Relaxed structures from a DFT study of a regular O atom near the interface of amorphous Al2O3 on SnO(001)

They can include metastable forms and reference structures, such as a clean host or a free molecule. Learned potentials proposed many of the starting structures, and made any amorphous part.

A reaction's end (Al50HO123Sn48, charge +1), relaxed in HSE06+D3(BJ):
222
Lattice="10.7281 0 0 0 10.7281 0 0 0 28.4067" pbc="T T T"
Sn 7.087 1.958 1.72
Sn 4.529 4.637 1.706
Sn 9.938 4.727 1.691
Sn 7.145 7.366 1.694
Sn 9.688 10.116 1.717
Sn 1.742 2.051 1.756
Sn 1.807 7.479 1.88
Sn 4.28 10.014 1.907
O 8.544 3.352 2.743
O 8.595 6.038 2.831
O 3.22 6.068 2.808
O 5.691 8.634 2.846
O 5.643 0.586 2.885
O 0.294 0.759 2.856
O 5.861 3.267 2.949
O 3.183 3.37 2.928
O 5.909 5.953 2.861
O 0.561 6.138 2.916
O 8.386 8.722 2.914
O 0.334 8.816 2.867
O 2.958 0.69 2.996
O 8.319 0.688 2.986
O 0.488 3.442 2.976
O 3.014 8.719 3.166
Sn 9.765 2.067 4.021
Sn 1.859 4.727 4.046
Sn 7.242 4.653 3.976
Sn 9.8 7.406 4.015
Sn 7.04 10.022 4.048
Sn 4.434 2.006 4.076
Sn 4.508 7.287 4.061
Sn 1.599 10.133 4.111
Sn 7.128 1.919 6.518
Sn 1.767 1.963 6.526
Sn 4.555 4.604 6.521
Sn 9.919 4.633 6.511
Sn 1.808 7.327 6.521
Sn 7.173 7.288 6.517
Sn 4.375 9.967 6.526
Sn 9.735 9.992 6.523
O 0.349 0.622 7.621
O 5.709 0.561 7.634
O 3.191 3.281 7.647
O 8.557 3.268 7.603
O 3.225 5.965 7.622
O 8.588 5.952 7.644
O 5.747 8.611 7.618
O 0.376 8.668 7.627
O 3.024 0.6 7.692
O 8.389 0.589 7.719
O 5.874 3.246 7.722
O 0.502 3.304 7.725
O 5.911 5.929 7.691
O 0.55 5.987 7.688
O 8.431 8.629 7.721
O 3.07 8.642 7.755
Sn 4.454 1.915 8.8
Sn 9.813 1.938 8.785
Sn 1.876 4.634 8.793
Sn 7.244 4.595 8.788
Sn 4.495 7.279 8.794
Sn 9.856 7.299 8.797
Sn 1.695 9.993 8.797
Sn 7.057 9.959 8.8
Sn 1.795 1.833 11.237
Sn 9.953 4.473 11.221
Sn 7.144 1.841 11.287
Sn 4.63 4.544 11.253
Sn 1.9 7.243 11.264
Sn 7.144 7.241 11.275
Sn 4.382 9.902 11.319
Sn 9.739 9.936 11.264
O 0.339 0.527 12.331
O 3.259 3.183 12.32
O 8.651 5.854 12.338
O 5.705 0.52 12.427
O 0.561 3.191 12.449
O 8.6 3.171 12.362
O 0.608 5.884 12.409
O 3.28 5.876 12.367
O 0.369 8.552 12.365
O 5.769 8.578 12.414
O 3.022 0.531 12.491
O 8.374 0.471 12.479
O 5.914 3.195 12.509
O 5.973 5.875 12.461
O 8.448 8.501 12.569
O 3.072 8.563 12.565
Sn 9.891 7.174 13.334
Sn 1.962 4.492 13.483
Sn 4.464 1.874 13.579
Sn 9.857 1.862 13.58
Sn 7.286 4.519 13.581
Sn 4.515 7.202 13.636
Sn 1.688 9.937 13.61
Sn 7.055 9.908 13.612
O 10.46 4.563 15.634
Al 10.364 6.534 15.867
O 1.472 6.284 16.071
O 3.052 8.809 16.422
Al 1.354 4.558 16.49
H 4.159 1.394 16.726
O 0.05 8.215 16.668
O 8.924 6.053 16.932
Al 1.831 7.751 16.94
O 2.525 3.448 16.991
Al 9.535 4.391 17.12
O 8.843 0.038 17.342
O 3.562 0.849 17.256
O 0.554 1.466 17.363
Al 3.861 9.799 17.541
O 8.658 2.963 17.618
Al 9.824 9.286 17.664
Al 2.144 1.97 17.751
O 5.789 3.951 17.765
Al 9.682 1.49 17.919
O 8.259 8.533 18.006
O 5.615 9.445 18.012
O 0.292 4.722 18.058
Al 7.312 10.218 18.219
Al 7.005 2.938 18.434
Al 8.341 6.836 18.392
O 4.259 6.916 18.476
O 6.676 1.216 18.74
O 1.673 7.203 18.659
O 6.721 6.588 18.884
Al 5.564 7.911 18.977
O 2.836 9.693 18.983
Al 5.81 5.061 19.098
O 10.647 9.433 19.246
Al 0.496 5.94 19.363
O 9.55 1.23 19.638
O 2.33 1.88 19.585
O 9.451 6.204 19.597
Al 3.244 6.241 19.684
O 7.138 4.056 19.853
Al 1.499 8.62 19.913
O 7.658 10.112 20.002
O 1.93 5.042 20.13
Al 2.914 0.261 20.164
O 4.576 5.208 20.394
Al 6.422 0.758 20.516
Al 9.497 10.08 20.492
O 4.54 0.583 20.734
Al 2.135 3.322 20.71
O 5.687 8.404 20.706
O 0.537 7.28 20.801
O 2.994 7.431 21.016
Al 9.992 2.008 21.103
O 1.854 9.947 21.183
O 8.919 8.461 21.335
O 6.267 2.286 21.438
Al 9.409 6.675 21.377
O 0.619 3.029 21.48
Al 7.277 3.873 21.632
Al 7.216 8.999 21.565
O 3.585 3.184 21.724
O 10.074 0.387 21.855
O 8.878 3.142 21.851
O 7.865 5.794 21.921
Al 4.465 7.932 21.921
Al 4.654 1.836 22.017
Al 1.471 6.423 22.091
O 6.84 10.67 22.133
Al 4.34 4.857 22.197
O 10.585 5.56 22.334
O 4.985 6.488 22.709
Al 2.083 9.413 22.837
Al 10.124 3.898 22.943
O 2.639 5.285 22.873
O 5.992 4.31 22.998
O 3.85 9.207 22.988
O 6.875 8.227 23.109
Al 6.718 6.343 23.152
O 1.48 7.796 23.273
Al 7.357 0.605 23.644
Al 10.501 0.561 23.587
O 4.38 1.091 23.573
O 10.556 2.3 23.867
O 1.362 10.593 23.864
O 7.267 2.269 24.125
O 8.922 10.684 24.118
O 9.103 4.375 24.337
Al 4.655 9.96 24.393
O 3.981 3.652 24.634
Al 2.654 4.815 24.614
Al 5.837 3.339 24.691
O 6.394 10.387 24.84
O 7.124 6.613 24.851
Al 6.912 8.422 24.918
Al 1.438 7.409 24.987
Al 3.719 1.811 25.119
O 1.058 4.298 25.153
O 5.12 8.389 25.266
Al 8.359 2.973 25.44
O 2.887 6.409 25.419
Al 0.489 2.547 25.538
O 10.65 6.699 25.471
O 3.589 10.613 25.649
O 2.079 1.826 25.711
Al 10.062 5.012 25.697
O 1.431 8.891 25.825
Al 1.671 10.714 25.833
O 10.665 0.574 25.903
O 5.279 2.033 25.903
O 6.962 4.017 25.899
Al 9.065 10.582 25.904
O 8.451 8.844 26.014
Al 4.305 7.199 26.322
Al 6.296 0.735 26.448
O 8.002 1.175 26.414
O 9.85 3.298 26.423
Al 7.044 5.698 26.357
Al 9.572 7.533 26.675
O 8.753 5.953 26.849
O 5.531 6.21 26.997
O 3.407 8.232 27.446
Al 3.86 9.988 27.435
Al 1.58 8.675 27.632
O 5.506 10.49 27.593
O 2.101 10.399 27.689
O 10.653 8.145 27.872
